Calculated properties

| Compound | Space group | Functional | Remark | Alloy formation enthalpy from the P4/mmm parent compounds Mo4CoPtNi2 and Mo4MnPtNi2 [meV per atom] |
|---|---|---|---|---|
| Mo8MnCoPt2Ni4 | #139 | DFT-LDA | doubtful: it includes the strain energy of another functional's geometry | -0.027 |